Compound & Symmetry & Case & Method & Distance from the Mn atom to its nearest neighbour, N (charge +2) [Å] & Displacement of the Mn atom from the lattice site (charge +2) [Å] & Distance from the Mn atom to its nearest neighbour, N (charge +1) [Å] & Displacement of the Mn atom from the lattice site (charge +1) [Å] & Distance from the Mn atom to its nearest neighbour, N (charge 0) [Å] & Displacement of the Mn atom from the lattice site (charge 0) [Å] \\
\hline
Al7BN8 & Cm, monoclinic & manganese atom occupying an aluminum lattice site, an ordered alloy, on the 4b site with 4 N neighbours at a mean 1.90 Å & HSE06 & 1.70 & 0.15 & 1.76 & 0.13 & 1.94 & 0.10 \\